Cd<sub>3</sub>Hg<sub>2</sub>S<sub>4</sub>Te [Imm2], neutral missing Hg atom (next to 4 S), supercell size: 30 atoms, reference: pure elements by hybrid DFT (HSE06) (remark: doubtful: it includes the strain energy of another functional's geometry) → formation energy 3.44 eV
Y<sub>2</sub>Ni<sub>4</sub>AlGe<sub>3</sub> [P-4m2] by hybrid DFT (HSE06) → density of states within about 0.4 eV of the Fermi level 0.431 states/eV per atom
(1 0 0)-oriented MgCdSSe surface [Pmn2<sub>1</sub>], d<sub>slab</sub> = 10.4 Å by rev-vdW-DF2 (remark: doubtful: it includes the strain energy of another functional's geometry) → surface energy 0.51 J/m²
HfTi<sub>2</sub>Ge<sub>2</sub> [P4/mbm] by r²SCAN+SOC (remark: doubtful: it includes the strain energy of another functional's geometry) → formation energy -0.70 eV per atom
URuAl [P-62m] by DFT (PBEsol) → density of states within about 0.4 eV of the Fermi level 1.752 states/eV per atom, spin polarisation near the Fermi level 40.97 %, largest spin moment on one atom 1.359 μB
(11-20)-oriented Zr<sub>3</sub>NbAl<sub>2</sub>C<sub>2</sub> surface [P3m1], d<sub>slab</sub> = 4.8 Å by DFT (r2SCAN) → surface energy 2.20 J/m²
(1 1 0)-oriented Cr<sub>5</sub>Ir surface [P4/mmm], d<sub>slab</sub> = 8.0 Å by DFT (r2SCAN) (remark: doubtful) → density of states within about 0.2 eV of the Fermi level 0.843 states/eV per atom, spin polarisation near the Fermi level 35.58 %, largest spin moment on one atom 2.887 μB
Ti6C5F [C2/m], neutral C vacancy (site 3 of 3), 36-atom cell, from the pure elements by DFT (r2SCAN) → formation energy 2.03 eV
Ge5Si5C2 [P3m1], neutral Si vacancy (next to 4 Si), 36-atom cell, from the pure elements by WC (remark: doubtful: it includes the strain energy of another functional's geometry) → formation energy 1.50 eV
KCuSe [P63/mmc], As substituting for Se, 1 in 8 by hybrid DFT (HSE06) (remark: doubtful: a missing or small moment may come from starting with too little spin, or none) → net spin moment of the cell 0.000 μB, largest spin moment on one atom 0.000 μB
Ti2TaW2Mo4 [C2/m] by MACE-MPA-0 (machine-learned potential) (remark: without LO-TO splitting) → highest zone-center phonon 261 cm⁻¹
Ta<sub>6</sub>PdPt [Pm-3] by DFT (PBEsol) → bulk modulus 235 GPa
Cr<sub>2</sub>MnPd<sub>9</sub> [P4/mmm], Pd-site Cu (site 3 of 4), 1 in every 36 substituted by DFT (PBEsol) → substitution energy 0.03 eV
YScPt<sub>4</sub>Al<sub>2</sub> [P-6m2], Al-site Sn, 1 in every 8 substituted by PET-OMat-S (machine-learned potential) → substitution energy 0.90 eV
RbHgBiBr<sub>6</sub> [P312] by hybrid DFT (HSE06) → calculated widest gap near the Fermi level 3.495 eV, calculated gap between filled and empty levels 3.495 eV
LaZn<sub>2</sub>GaGe [Imm2] by DFT (PBEsol) → density of states within about 0.2 eV of the Fermi level 0.283 states/eV per atom
Ta<sub>5</sub>CN<sub>4</sub> [P-6m2] by N12 → bulk modulus 359 GPa
In<sub>4</sub>Al<sub>3</sub>GaS<sub>6</sub>Se<sub>2</sub>, sheet by PBEsol+D3 (remark: doubtful: it includes the strain energy of another functional's geometry) → formation energy -0.65 eV per atom
Ba<sub>6</sub>IrO<sub>2</sub> [C2/m], Ba-site La (next to 3 O), 1 in every 18 substituted by DFT (PBEsol) → substitution energy -0.59 eV
NbMoRuC [P-6m2], Nb-site Zr, 1 in every 8 substituted by r²SCAN+SOC → density of states within about 0.4 eV of the Fermi level 0.595 states/eV per atom
TaOCl<sub>2</sub>Br [C2/m], neutral missing Br atom, supercell of 30 atoms by DD-r²SCANH → calculated gap between filled and empty levels 2.433 eV, net spin moment of the cell 1 μB, largest spin moment on one atom 0.218 μB
Li2RbF3 [No. 139], (100) surface, slab thickness = 3.9 Å by DFT (r2SCAN) → surface energy 0.46 J/m²
YHBrI [P-3m1] by DFT (LDA) (remark: doubtful: it includes the strain energy of another functional's geometry) → formation energy -1.71 eV per atom
HfNi<sub>2</sub>B<sub>2</sub> [I4/mmm], neutral missing Ni atom, supercell size: 25 atoms, reference: pure elements by DFT (PBEsol) → formation energy 2.66 eV
ZrPdGe [Pnma], (001) surface, 11.5 Å film by DFT (r2SCAN) → work function 3.55 eV
hafnium dodecaboride (HfB<sub>12</sub>) [Fm-3m], (0 0 1) surface plane, d<sub>slab</sub> = 3.7 Å by DFT (LDA) → density of states within about 0.2 eV of the Fermi level 0.471 states/eV per atom
CaLaY<sub>2</sub>In<sub>8</sub> [R3m] by MACE-MPA-0 (machine-learned potential) → formation energy -0.37 eV per atom
MnSn<sub>2</sub>SbO<sub>8</sub> [Cmmm] by PBEsol+DMFT → largest lasting moment of a d shell in the paramagnet 3.922 μB, largest instantaneous moment of a d shell 3.995 μB
NpB2 [P6/mmm] by DFT (PBEsol) → lattice constant a 3.021 Å, lattice constant c 3.958 Å; vs lab value: a = 3.165, c = 3.975 Å (hexagonal)
(11-20)-oriented Mg<sub>2</sub>STe surface [R3m], d<sub>slab</sub> = 12.8 Å by PBEsol+SOC (remark: doubtful: it includes the strain energy of another functional's geometry) → surface energy 0.34 J/m²
InGa<sub>5</sub>N<sub>5</sub>Sb [P3m1], neutral missing Ga atom (site 2 of 5), supercell size: 36 atoms, reference: pure elements by DFT (r2SCAN) → formation energy 1.15 eV
Ba<sub>2</sub>SrGa [P4/mmm] by DFT (PBEsol) → lowest optical phonon at the zone centre (negative if imaginary) 47.67 cm⁻¹